Q: What does LAK give for Al₅PSb₄ [R3m, #160] (external pressure of 4.5 GPa)?
A: The V/N is 27 Å3/atom.

Task: estimate the r²SCAN+SOC result for barium diazide [P2₁/m, #11].
Answer: V/N 16 Å3/atom

Task: estimate the PBEsol result for FeRu₂In [R3̄m, #166].
Answer: V/N 14 Å3/atom

Q: What does PBEsol give for Ga₃B₂As₅ [R3m, #160]?
A: The V/N is 19 Å3/atom.